DFT results

crystal, case, theory, remark, result
"amorphous InGaZnO4 with an O vacancy, quenched at a rate of 3 K/ps", "Δμ = 0 relative to ½O2, EF = CBM, sample 6 with 168 atoms", DD-PBE0, a learned potential made the glass; not checked against measurements, "E_form (q = +2, most stable site) 2.96 eV; E_form (q = 0, most stable site) 2.75 eV"
wurtzite AlN with Ca on 8.33% of the cation sites and Ti on 8.33% of the cation sites, "(0001) film at -3% biaxial strain, one quasi-random Al40Ca4Ti4N48 cell", PBEsol, not checked against measurements, static dielectric constant perpendicular to c at fixed strain 9.26; static dielectric constant along c at fixed strain 11.57